DFT results

At the r²SCAN+rVV10 level, CsTl₂Bi₂Cl₉ [No. 164] shows an electron density of states mass of 2.6 m_e, an effective density of conduction states at 300 K of 1e+20 per cm³, a distance to the next conduction band of 0.00 eV, a hole mass of 1.0 m_e, a hole density of states mass of 1.5 m_e and an effective density of valence states at 300 K of 4.7e+19 per cm³.

According to r²SCAN+U, Sr₂NiMoO₆ [No. 14] has an electron density of states mass of 6.2 m_e, an effective density of conduction states at 300 K of 3.9e+20 per cm³, a distance to the next conduction band of its spin of 0.00 eV, a hole mass of 3.9 m_e, a hole density of states mass of 4.9 m_e and an effective density of valence states at 300 K of 2.7e+20 per cm³.